Simulation summary

## BN (boron nitride), boron recoil atom, hexagonal BN structure, bonded to 3 N, 192-atom cell at 0 K, at r2SCAN+rVV10's lattice, kicked about 3° off [10-10], 59° from pointing at a bonded neighbour, on a line that passes 0.1 Å from the N atom 2.9 Å ahead, one trajectory after a recoil of 67.5 eV
r2SCAN molecular dynamics results
number of surviving B vacancies: 0.00
number of surviving N vacancies: 1
number of surviving interstitials, off-site atoms and antisites: 2
N_repl (same-species replacements): 0.00
final displacement of the primary knock-on atom: 0.1 angstrom